[MEAM (force field)] PtCu(110) surface in P4mm, #99, 7.7 Å thick film: surface energy = 1.93 J/m²
[DFT (PBE)] ScInAl₂N₄ in R3m, #160, nitrogen-site sulfur (S_N) (next to 3 Al and 3 In), substitution level 1/16: lattice constant a = 3.115 Å, lattice constant c = 30.86 Å, mean distance from the doped site to its 6 nearest neighbours = 2.398 Å, change in volume per atom = 4.131 %
[DFT (PBE)] Ta₂VCN₂ in P3m1, #156: volume = 10.5 Å³ per atom
[hybrid DFT (HSE06)] 1T-hafnium(IV) selenide in P3̄m1, #164, free-standing 2D crystal, 2-layer stack: ionization potential = 5.97 eV
[DFT (PBEsol)] Nb₃CN₂(010) surface in Amm2, #38, 9.1 Å thick film: work function = 4.17 eV
[RPBE] Li₂PtSb in F4̄3m, #216, antimony-site bismuth (Bi_Sb), substitution level 1/8 (remark: doubtful: it includes the strain energy of another functional's geometry): substitution energy = 0.59 eV
[PBE0@PBE] In₂AsP(112̄0) surface in P3m1, #156, 8.4 Å thick film: electron affinity = 3.46 eV
[DFT (PBEsol)] Mg₄ZnO₅ in C2/m, #12: lattice constant a = 9.904 Å, lattice constant b = 2.990 Å, lattice constant c = 7.314 Å, β of the conventional cell = 119.5 °
[mBJ] ZnAlGaSe4 in I-4: calculated widest gap near the Fermi level = 3.082 eV, calculated gap between filled and empty levels = 3.082 eV
[RPBE] LaPd₂Ga₃ in P6/mmm, #191, neutral interstitial gallium (Gaᵢ), 36-atom supercell: density of states within about 0.4 eV of the Fermi level = 0.366 states/eV per atom
[DFT (PBEsol)] Al₄N₃P in P3m1, #156, nitrogen-site carbon (C_N) (site 3 of 3), dopant: C, 8.33%: density of states within about 0.4 eV of the Fermi level = 0.051 states/eV per atom
[DFT (r2SCAN)] GaAlNP in R3m, #160, gallium-site magnesium (Mg_Ga), dopant: Mg, 14.3% (remark: doubtful: the moment doesn't fit the electron count, so bands are partly filled on this k-mesh): net spin moment of the cell = 0.597 μB, largest spin moment on one atom = 0.054 μB
[rev-vdW-DF2] ferrous selenide in P4/nmm, #129, neutral iron monovacancy (V_Fe), (001)-oriented, in-plane biaxial strain of -1.5%, supercell size 32 atoms (remark: doubtful): mean outward shift of the defect site's first shell of neighbours = -0.024 Å, largest shift of a host atom = 0.043 Å
[RPBE] cubic perovskite caesium cadmium chloride: longitudinal speed of sound in a polycrystal = 3.512 km/s, transverse speed of sound in a polycrystal = 1.885 km/s, elastic Debye temperature = 198.6 K
[PBE0@PBE] tetragonal lead monoxide, free-standing 2D crystal, 2-layer stack: electron affinity = 1.81 eV
[PBEsol+D3(BJ)] Al3PAs2 in P3m1, neutral Al vacancy (next to 3 As and 1 P), 24-atom cell, from the pure elements (remark: doubtful: it includes the strain energy of another functional's geometry): defect formation energy = 3.99 eV
[BLYP] tantalum disilicide(001) surface in I4/mmm, #139, 16.3 Å thick film: density of states at the Fermi level = 0.316 states/eV per atom
[DFT (PBE)] PdTaNbS6, sheet: density of states within about 0.4 eV of the Fermi level = 0.153 states/eV per atom, energy of mixing from PdNb2S6 and PdTa2S6 as such sheets = 0.035 meV/atom
[DFT (PBEsol)] In₂PSb(112̄0) surface in R3m, #160, 8.8 Å thick film: ionization potential = 4.86 eV
[DFT (LDA)] titanium(IV) sulfide in P3̄m1, #164, free-standing 2D crystal, 5-layer stack: work function = 5.92 eV
[PET-MAD-S 1.6 (machine-learned potential)] ST12 germanium, neutral hydrogen at an interstitial site (Hᵢ), vs. pure elements, 24 atoms/cell: defect formation energy = 0.72 eV
[DFT (PBEsol)] double perovskite MgLa₂TiO₆(010) surface, 11.1 Å thick film: electron affinity = 2.86 eV
[DFT (LDA)] B2 CoFe in Pm-3m, (110) surface, 4.0 Å film: density of states within about 0.2 eV of the Fermi level = 0.689 states/eV per atom, spin polarisation near the Fermi level = -47.26 %, largest spin moment on one atom = 2.735 μB
[HSE06@PBE] magnesium metasilicate in R32, #155: calculated band gap = 6.79 eV [measured: MgSiO3 (enstatite, Pbca): band gap = 8.8 eV (300 K, normal-incidence specular reflectance)]